Calculated properties

When the (010) surface of Hf2RuSi2 (space group C2/m) (8.0 Å film) is calculated with optB88-vdW, the work function is 4.6 eV.
We ran PBEsol on the (10-10) face of rhombohedral MnPbAg2Cl6 (space group R-3, no. 148) (7.7 Å thin film) and found that its net moment is 0.5 μB/atom.
When monoclinic CoRu5Ta4 (space group C2/m, no. 12) is calculated with HSE06, the calculated band gap is 0.0 eV.
We ran r²SCAN+D3(BJ)-ATM on monoclinic PdBr3 (space group C2/m, no. 12) and found that its calculated band gap is 0.0 eV.
When the (110) face of cubic Mn2WSi (space group Fm-3m, no. 225) (4.1 Å thin film) is calculated with WC, the work function is 4.6 eV.
We ran PBEsol on monoclinic ordered Zn0.75Cd0.25S0.25Se0.5Te0.25 (space group Pm, no. 6) and found that its longitudinal speed of sound in a polycrystal is 4.104 km/s, its transverse speed of sound in a polycrystal is 2.098 km/s and its elastic Debye temperature is 241.8 K.
When Ge6Si9Sb (space group P1) (close pair) is calculated with r2SCAN, the shortest distance between the two Sb atoms is 2.811 Å.
We ran PBEsol on Co-site Ru (Ru_{Co}) (site 1 of 3) in orthorhombic Co5La2B4 (space group Fmmm, no. 69) (substituted fraction x = 1/15) and found that its density of states within about 0.4 eV of the Fermi level is 0.417 states/eV per atom.
We ran r2SCAN on Si substituting for Al (site 3 of 3) in Sc6InAl5 (space group C2/m) (1 in 10) and found that its substitution energy is 0.1 eV.
We ran r2SCAN on Y3Pd2Al7 (space group R-3m) and found that its lattice constant a is 5.487 Å and its lattice constant c is 25.97 Å.
We ran LDA on the (001) face of wolframite-type WMgO4 (space group P2/c, no. 13) (9.9 Å thin film) and found that its ionization energy is 7.5 eV.
We ran PBEsol+DMFT on the (100) surface of SrLaCo (space group Cmcm) (5.9 Å film) (remark: doubtful: a label or description may not fit the structure that was computed) and found that its mass enhancement of the quasiparticles is 1.394.
We ran r2SCAN on a neutral S vacancy (V_{S}) in orthorhombic Al2CaS2Se2 (space group Cccm, no. 66) (relative to the pure elements, supercell of 56 atoms) and found that its defect formation energy is 3.8 eV.
We ran r2SCAN on Ga substituting for Zn in LiNbO3-type ZnGeO3 (space group R3c) (1 in 8) and found that its calculated widest gap near the Fermi level is 2.052 eV and its calculated gap between filled and empty levels is 0.000 eV.
When Ag-site Pb (Pb_{Ag}) in tetragonal Ag2Au4La (space group I4/mmm, no. 139) (doped with 25% lead) is calculated with MS-PBEl, the density of states within about 0.4 eV of the Fermi level is 0.404 states/eV per atom.
We ran LDA on the (100) face of tetragonal InPd2Ti2 (space group P4/mbm, no. 127) (11.0 Å thin film) (remark: doubtful: it includes the strain energy of another functional's geometry) and found that its surface energy is 2.2 J/m2.
We ran r2SCAN on I-site Se (Se_{I}) (next to 2 Ca and 1 Sr) in a sheet of CaSr2I6 (substituted fraction x = 1/18) and found that its electron affinity is 5.4 eV.
We ran PBEsol on Ca2LaYGa4SiGe3 (space group Cm) and found that its energy of formation is -0.6 eV/atom.
When BiTeSe4 (space group P-1) is calculated with r²SCAN-L, the density of states within about 0.2 eV of the Fermi level is 0.582 states/eV per atom.
We ran HSE06 on the neutral O interstitial (O_{i}) in cubic GaSc3 (space group Pm-3m, no. 221) (supercell size: 32 atoms, chemical potential limit: Sc-rich) (remark: doubtful: it includes the strain energy of another functional's geometry) and found that its defect formation energy is -6.6 eV.
We ran PET-OMAD-S (machine-learned potential) on tetragonal Zr8La (space group I4/mmm, no. 139) and found that its bulk modulus is 74 GPa.
We ran r²SCAN+SOC on orthorhombic Al2PdPt2Zr3Mg (space group Amm2, no. 38) and found that its volume is 18 Å³/atom.
We ran r2SCAN on trigonal AgCo (space group P-3m1, no. 164) and found that its density of states within about 0.4 eV of the Fermi level is 0.611 states/eV per atom, its spin polarisation near the Fermi level is -58.01 % and its largest spin moment on one atom is 2.019 μB.
When the (110) face of tetragonal ordered PbSe0.75Te0.25 (space group P4/mmm, no. 123) (9.3 Å thin film) is calculated with PET-MAD-S 1.6 (machine-learned potential), the surface energy is 0.3 J/m2.